Computed values

With rev-vdW-DF2, we obtain for Sn₃Y in Fm3̄m (remark: without LO-TO splitting) a top zone-centre optical mode of 96 1/cm.